First-principles data

compound; system; functional; remark; result
boron substituted for silicon at the (101) twin boundary in C54-structured TiSi2; one solute atom per 0.80 nm², with a the shortest axis and c the longest; DFT-PBEsol; not checked against measurements; Rice-Wang change in work of separation per solute atom, solute at its most stable site on either fracture surface (negative if embrittling) -0.54 eV
amorphous In-Ga-Zn oxide (In:Ga:Zn = 3:1:1); "Zn atom (with a share of the trapped electrons; neighbours O at 1.97, 1.98 and 2.12 Å; nearest metal Ga at 2.33 Å; 3.91 Å from the defect) at interstitial H (charge -1; as a hydroxyl; nearest metals In at 2.6 Å, In at 2.6 Å, In at 3.2 Å, Ga at 3.3 Å and Zn at 3.7 Å)"; DFT (r2SCAN); "not checked against measurements; a learned potential made the glass; metals trap two of the electrons, and in HSE06 such forms are almost never as stable as charge +1; without the cell's charged background, about 0.2 eV higher per unit of positive charge; with the core hole its sign may differ"; "ΔEB(Zn 1s, initial state) with respect to the pristine-film Zn average 0.58 eV; initial-state Zn 1s core-level binding energy shift relative to the same atom in the defect-free structure 0.42 eV"